Computed values

HSE06 on r2SCAN geometries predicts that an In atom (bonded to 5 O; 3.66 Å from the defect) at an O vacancy (charge +2; the missing O was bonded to 3 In; nearest metals In at 2.3 Å, In at 2.5 Å, In at 2.8 Å, In at 3.2 Å and In at 3.2 Å) in In-Zn-O in the amorphous phase (In:Zn at. ratio 5:1) (remark: such values missed their lab check, which had only other elements; a learned potential made the glass) has a ¹¹⁵In NQCC (C_Q) of 231 MHz.
r²SCAN gives an In atom (bonded to 5 O at 2.09 to 2.15 Å) in In-Zn-O in the amorphous phase (In:Zn at. ratio 2:1) (defect-free quenched configuration #6) (remark: such values missed their lab check, which had only other elements; a learned potential made the glass) a ¹¹⁵In NQCC (C_Q) of 133 MHz and a η (EFG) of 0.49.
LAK on r2SCAN geometries predicts that an In atom (bonded to 4 O; 3.42 Å from the defect) at an O vacancy holding one H (charge +1; as H on metal; the missing O was bonded to 4 In; nearest metals In at 2.1 Å, In at 2.1 Å, In at 2.4 Å, In at 2.5 Å and Ga at 3.4 Å) in amorphous In-Ga oxide (In:Ga = 2:1) (remark: such values missed their lab check, which had only other elements; a learned potential made the glass) has a ¹¹⁵In NQCC (C_Q) of -152 MHz.
LAK on r2SCAN geometries gives an In atom (bonded to 6 O; 3.72 Å from the defect) at an O vacancy holding two H (charge +2; as one H on metal and a hydroxyl; the missing O was bonded to 3 In and 1 Ga; nearest metals In at 2.1 Å, Ga at 2.2 Å, In at 2.2 Å, In at 2.5 Å and In at 3.4 Å) in In-Ga-O in the amorphous phase (In:Ga at. ratio 3:1) (remark: such values missed their lab check, which had only other elements; a learned potential made the glass) a ¹¹⁵In NQCC (C_Q) of 166 MHz.